First-principles data

Q: What does GGA-PBEsol give for Cu2InAlO4 (space group C2/m) (biaxially strained by +1% in the (001) plane, cell otherwise fixed)?
A: The minimum optical phonon frequency ω_min at the Γ point (imaginary modes negative) is 104.8 1/cm.